Calculated properties

Compound, Symmetry, Case, Method, Result
Pt5NiAg4, P4/mmm, -, DFT-PBEsol, D(E) averaged from about 0.2 eV below to about 0.2 eV above E_F 0.804 states/eV per atom; spin polarisation of the electronic states near the Fermi level -20.68 %; largest on-site spin moment 0.780 Bohr magnetons; magnetocrystalline anisotropy energy (positive for an easy axis) -0.088 meV atom⁻¹; K_u -0.928 MJ/m³; M_orb for the most magnetic atomic species 0.018 Bohr magnetons
BaMoSbO6, "P-31c, No. 163", -, DFT-r2SCAN, mass per unit volume 5.316 g/cm3; mean NN distance 2.053 Å; length of lattice vector a 5.378 Å; c-axis length 11.25 Å; Sb-site bond length averaged over the 6 nearest neighbours 2.014 Å
Fe5Zn, "Cmmm, No. 65", -, DFT-HSE06, calculated E_g 0.0 eV
In4GaPSb4, "Imm2, No. 44", -, N12, average volume per atom 31 A^3/atom
HfZrIr2Co2Pb2, "P-4m2, No. 115", -, DFT-PBEsol, mass per unit volume 14.79 g/cm3; mean NN distance 2.785 Å; length of lattice vector a 4.364 Å; c-axis length 6.995 Å; Pb-site bond length averaged over the 8 nearest neighbours 2.796 Å
Ca4Mn3Zn, "Pmm2, No. 25", -, DFT-r2SCAN, total magnetic moment per atom 1.5 μB/atom
FeCoNi6, Cmcm, +0.5% biaxial strain in the (010) plane, DFT-r2SCAN, average volume per atom 11 A^3/atom
Mo2OsTe4, "P-1, No. 2", -, B1WC, calculated E_g^dir 1.163 eV
Cd7STe6, "R3m, No. 160", -, vdW-DF, calculated E_g^dir 0.477 eV
Ta6W5Ru, "Immm, No. 71", -, PET-OMat-S (machine-learned potential), Voigt–Reuss–Hill shear modulus 84.81 GPa; Young's modulus (Voigt–Reuss–Hill average) 227.9 GPa; ν (Hill average) 0.344; polycrystalline longitudinal sound velocity 4.543 km s⁻¹; shear sound speed (polycrystalline) 2.216 km s⁻¹; Debye temperature derived from elastic moduli 289.0 K
LuFeNO, "P4/mmm, No. 123", spins parallel, DFT-PBEsol, D(E) averaged from about 0.4 eV below to about 0.4 eV above E_F 0.611 states/eV per atom; spin polarisation of the electronic states near the Fermi level -74.11 %; largest on-site spin moment 3.215 Bohr magnetons
C4H6N2Te2Pb, "Pmmn, No. 59", at 1 GPa, HSE06+D3, calculated E_g 2.4 eV
BaAg2SiS3Se, "Cmc21, No. 36", -, DFT-r2SCAN, ΔH_f -1.0 eV/atom
LuGaO3, Pm-3m, -, DFT-HSE06, electron effective mass m* 0.47 m0
CsRbNiH4, "I-4m2, No. 119", -, PET-OMat-S (machine-learned potential), average volume per atom 22 A^3/atom
CdTaNi2, "P4/mmm, No. 123", -, DFT-HSE06, ΔH_f -0.1 eV/atom